Calculated properties

Task: estimate the r2SCAN+rVV10 result for cation-codoped polar orthorhombic HfO₂ containing Sc (6.25% of cation sites) and P (6.25% of cation sites) (stress-free, one quasi-random Hf28Sc2P2O64 cell).
Answer: mean Born effective charge of Sc 4.00 e, mean Born effective charge of Hf 5.18 e, mean Born effective charge of P 4.43 e and mean Born effective charge of O -2.53 e

Q: What does r2SCAN+rVV10 give for the band of the umbrella of CH3 bonded to Si (one mode per cell) at the reacting site after the step SiH3CH3(g) → SiH3* + CH3* (at the two atoms of one dimer (bare Si and bare Si)) on otherwise hydrogen-saturated 2×1 silicon (001) surface (2.4 nm² cell) (remark: the product may have lower forms)?
A: The harmonic wavenumber is 1256 cm-1 and the harmonic wavenumber with D in place of H is 974 cm-1.

Q: What does ωB97X-D3(BJ) give for the gas-phase oxidative addition Ir(EtCp)(CO) + HCl → IrH(EtCp)Cl(CO)?
A: The Hirshfeld charge on the Ir in the first reactant is 0.02 e, the Cl-H distance (reacting bond in the second reactant) is 1.28 Å, the Cl-H Mayer bond order (reacting bond in the second reactant) is 0.99 and the Hirshfeld charge on the Cl in the second reactant is -0.13 e.

Q: What does PBEsol on r2SCAN+rVV10 geometries give for Sr/Hf co-doped CaTiO₃ perovskite (2 Sr replacing Ca and 2 Hf replacing Ti per 8 f.u.) (one quasi-random cell, stress-free, space group Cc, pseudocubic axes a ≤ b ≤ c) (remark: not checked against measurements)?
A: The mean Born effective charge of Sr along a is 2.44 e, the mean Born effective charge of Sr along b is 2.44 e, the mean Born effective charge of Sr along c is 2.61 e, the mean Born effective charge of Ca along a is 2.49 e, the mean Born effective charge of Ca along b is 2.49 e and the mean Born effective charge of Ca along c is 2.56 e.

Q: What does LAK on r2SCAN geometries give for Zn₂SnO₄ (P₄₁₂₂) with 3.12% of the Zn atoms replaced by Sb (7.7×10²⁰ cm⁻³) (periodic array of neutral dopants, site beside 4 O, at the undoped r2SCAN lattice, site symmetry 2, no spin-orbit coupling) (remark: not checked against measurements)?
A: The Fermi level above the conduction band edge (undoped host with as many electrons in jellium) is 0.947 eV.

Task: estimate the transition-state theory on r2SCAN+rVV10 result for a single Zn adatom at an A step (with a square microfacet) of Ir(111) (remark: this method missed its lab check on barriers).
Answer: rate per path of hopping on the terrace (25 °C) 1e+10 s⁻¹, rate per path of hopping on the terrace (100 °C) 3e+10 s⁻¹ and rate per path of hopping on the terrace (250 °C) 1e+11 s⁻¹

Task: estimate the r2SCAN ΔSCF on r2SCAN+rVV10 geometries result for an N atom (bonded to 2 C and Hf, and to Si of the surface) of intact adsorbed Hf(NEtMe)4 on amorphous SiO₂ bearing 4.1 fluorine atoms per square nanometer (coverage 0.69 per nm²) (remark: its lab check passed, but had no case like this; one small patch, and a learned potential made the glass; the surface is metastable, as it has a lower form).
Answer: core-level N 1s binding energy (from the vacuum level of the adsorbate-free surface, calibrated to one measured line) 404.76 eV

Task: estimate the GGA-PBEsol result for argon atoms randomly occupying molybdenum lattice sites in Mo (molybdenum) [Im-3m] (3.0 per 100 lattice sites).
Answer: typical distance from Ar to the nearest Ar 5.27 Å, typical distance from Ar to the nearest Mo 2.68 Å and typical distance from Mo to the nearest Mo 2.67 Å

Task: estimate the HISS result for In_Si near the a-SiO₂/a-InGaZnO₄ interface (2.1 Å into the amorphous SiO2 from interface 2, at a site bonded to 4 O) (remark: one site in one model; a metastable level in HSE06; includes a wider rearrangement of the stack; involves a charge at which the stack's own anions bond to each other; not converged with the cell's size; the same calculation in HSE06 missed its lab check).
Answer: transition level above valence band of amorphous InGaZnO4 (+1/0) 2.03 eV

Q: What does PBEsol at r2SCAN's lattice give for the vacancy–F complex (V(Si)–Fᵢ) in 4H-silicon carbide (4H polytype, charge -1, Cs symmetry) (remark: the ground state's spin is unsure)?
A: The bond length F-C (at the defect) is 1.436 Å.

Q: What does HSE06 ΔSCF on r2SCAN+rVV10 geometries give for a surface O atom (bonded to H and Si, and to In of the adsorbate; donating an H bond to N; 1.0 Å below the adsorbate-free surface's top heavy atom) beside intact adsorbed InMe3 on a-Si₂N₂O terminated by NH₂ (1.7 nm⁻²), OH (3.4 nm⁻²) and NH (3.4 nm⁻²) (coverage 0.85 per nm²) (remark: its lab check passed, but had no case like this; one small patch, and a learned potential made the glass; the surface is metastable, as it has a lower form)?
A: The core-level O 1s binding energy (from the vacuum level of the adsorbate-free surface, calibrated to one measured line) is 537.23 eV and the core-level O 1s binding-energy shift (relative to the substrate's own line) is 0.91 eV.

Q: What does BEEF-vdW + harmonic transition-state theory on rescaled rev-vdW-DF2 geometries and vibrations give for nitrogen in-diffusion at the stepped Rh(211) surface (the most weakly bound atom of an adsorbed layer of 9.9 N atoms/nm² (7 per cell), with the others left on the surface, from its most stable site up to 2.15 Å deep to that 2.15 to 4.3 Å deep) (remark: not checked against measurements; a whole plane shifted sideways, so it may depend on the slab's size)?
A: The log10 of the rate constant in s⁻¹ (200 °C) is 0.1, the log10 of the rate constant in s⁻¹ (300 °C) is 2.4 and the log10 of the rate constant in s⁻¹ (400 °C) is 3.9.

Q: What does r2SCAN on r2SCAN+rVV10 geometries give for the reaction Zr-O + NH3 → Zr-NH2 + H-O of one molecule with one Zr-O bond in amorphous Zr2Al2O7 (at one 2.17 Å bond picked as typical, with the attacked Zr bonded to 8 O, and the leaving O to 1 Al and 2 Zr at angles of 97° and 112° to the bond) (remark: not checked against measurements; a learned potential made the glass; other bonds change too; the search is unsure in glasses with a metal)?
A: The energy of the molecule beside the bond before it reacts (relative to the free gas and the empty glass) is 1.54 eV.

Q: What does optB88-vdW//rev-vdW-DF2 give for the reaction SiH3N(CH3)2* → N(CH3)2* + SiH3* on Si-terminated C54-TiSi2(111) precovered with 3.7 N(CH3)2 per nm² (1.36 nm² cell) (remark: the same calculation in rev-vdW-DF2 missed its lab check on clean surfaces' barriers; the layer rearranges into a higher form than its reference, and a lower one may exist; the barrier may be far too high, as the top wasn't joined to the reactant; no saddle, as the path falls straight to the products)?
A: The energy of the proposed path's top relative to the gas-phase reactant is 0.57 eV.

Q: What does DD-PBE0 give for H_O (one H on an O site) in amorphous In-Al-Zn oxide with In:Al:Zn = 3:1:2 (mean over sites) (remark: a learned potential made the glass; not checked against measurements; leaves out levels buried in the valence band, so may be too shallow; some of its traps are shallow in r2SCAN, and may ionise in a larger cell)?
A: The filled Kohn-Sham defect level relative to the conduction band minimum (charge -1) is -1.59 eV.

Task: estimate the harmonic transition-state theory on rev-vdW-DF2 result for H₂(ads) → 2 H(ads) on Al/Rh-terminated RhAl(110), H precoverage 13.8 nm⁻² (1.01 nm² cell) (remark: this method missed its lab check on clean surfaces' barriers; getting through the layer probably has a higher barrier).
Answer: log10 of the forward rate constant in s⁻¹ (200 °C) 8.5, log10 of the forward rate constant in s⁻¹ (300 °C) 8.7, log10 of the forward rate constant in s⁻¹ (400 °C) 8.8, log10 of the backward rate constant in s⁻¹ (300 °C, per site at unit coverages) 11.7 and log10 of the reaction probability per collision from the gas (300 °C, if the layer doesn't block it) -2.7

Task: estimate the r2SCAN on HSE06 geometries result for Ba on Hf's site next to Nb on Hf's site in monoclinic HfO2 [P21/c] (charge 0, spin 1/2, about C1 symmetry, nucleus: O with 3 Hf at 2.05 to 2.12 Å, 2.66 Å from the atom with the most spin) (remark: this charge is never the stable one; in a test radical the isotropic part was over 25% off the all-electron value).
Answer: isotropic ¹⁷O hyperfine coupling a -7.69 MHz and axial ¹⁷O hyperfine coupling b (A∥ = a + 2b) -4.86 MHz

Q: What does rev-vdW-DF2 give for the band of the bend of OH bonded to Al (2 modes per cell) at the reacting site after the step O-H* + HfCl4 → O-HfCl3* + HCl on saturated AlN(10-10) with one Al–OH bond per topmost Al and one N–H bond per topmost N (0.9 nm² cell) (remark: not checked against measurements; the product may have lower forms)?
A: The infrared intensity (per cell, field normal to the surface) is 62 km/mol.

Task: estimate the r2SCAN+rVV10 result for a top In atom (originally bonded to 6 F) carrying 2 OiPr (the surface has 2 F fewer) on InF3(01-12) (1.17 nm² cell) (remark: a state may be metastable).
Answer: Bader charge of the In atom 2.15 e, total Bader charge of the ligands -1.16 e, outward displacement of the In atom 0.11 Å, length of the In atom's shortest bond to the surface 2.09 Å and number of the In atom's remaining bonds to the surface 4

Q: What does LC-ωPBE + transition-state theory with a kT/h prefactor give for a near-interface C dangling bond with three Si back-bonds at SiO₂ on both polar faces of 4H-SiC, in model 2 (0.8 Å into the 4H-SiC from interface 2, the C face, (000-1), of 4H-SiC against SiO2, total charge 0, reaction: C• + H2 → C-H + H) (remark: one path at one site in one model; the same calculation in HSE06 missed its lab check)?
A: The log10 of the zero-point-corrected reverse rate per second (at 125 °C) is 9.8 and the log10 of the zero-point-corrected reverse rate per second (at 400 °C) is 11.3.

Task: estimate the LDA result for perovskite-phase BaTiO₃ with 1 bismuth and 1 lithium co-substituted for barium in every 8 formula units (lowest arrangement found, stress-free, space group P4mm, pseudocubic axes a ≤ b ≤ c) (remark: not checked against measurements).
Answer: lattice constant a 3.901 Å, lattice constant b 3.901 Å, lattice constant c 4.013 Å, volume per formula unit 61.07 Å³ and mean bond angle at the anions that join octahedra 171.7 degrees

Q: What does B3LYP-D4/C-PCM give for TS3 (Si(OH)₂F-OSiH₃ + H₃PO₄, Si–O cleavage path, SiO₂ cluster model, aq.) (no further explicit waters, etchant at 1 mol/L, associative path; at this point: Si-O breaks)?
A: The Si-O distance (bond to the leaving group) is 2.163 Å and the magnitude of the imaginary frequency is 73 cm-1.

Task: estimate the r2SCAN on HSE06 geometries result for the Ca–vacancy complex (Ca(Ga)–V(O)) in β-gallia [C2/m] (charge +3, spin 1, on the Ga site with 4 O at a mean 1.84 Å and the O site with 3 Ga at a mean 1.91 Å, about C1 symmetry, nucleus: Ga with 6 O at 1.92 to 2.07 Å, 2.07 Å from the atom with the most spin, mean of 2 alike) (remark: the sign means little, as η is near 1).
Answer: quadrupole coupling eQVzz/h of ⁶⁹Ga -12.8 MHz

Task: estimate the binary-encounter-Bethe (BEB) theory on G0W0 levels//ωB97X-D3(BJ) result for gaseous GeH2Me (name: dihydrido(methyl)germanium) (remark: not checked against measurements).
Answer: electron-impact ionization rate coefficient (Maxwellian electrons, kT = 2 eV) 3.9e-16 m³/s, electron-impact ionization rate coefficient (Maxwellian electrons, kT = 3 eV) 2.5e-15 m³/s, electron-impact ionization rate coefficient (Maxwellian electrons, kT = 5 eV) 1.4e-14 m³/s and electron-impact ionization rate coefficient (Maxwellian electrons, kT = 10 eV) 6.5e-14 m³/s